First-principles data

| Formula | Space group | System | Functional | Result |
|---|---|---|---|---|
| (100) Nb2Au surface | P4/nmm | 6.7 Å film | r2SCAN | WF 3.8 eV |
| La3Si2CO9F3 | Amm2 | - | SevenNet-l3i5 (machine-learned potential) | volume per atom 14 Å^3/atom |